DFT results

## Ti4Ta2Al3N3 (C2/c)
DFT-r2SCAN results
N 2p orbital occupancy per atom: 4.1
occupied N 2p band centre relative to EF: -6.14 eV

## ZrCrMn (Imma)
DFT-r2SCAN results
R(450 nm): 52 %
R(550 nm): 56 %
R(633 nm): 54 %
R(650 nm): 54 %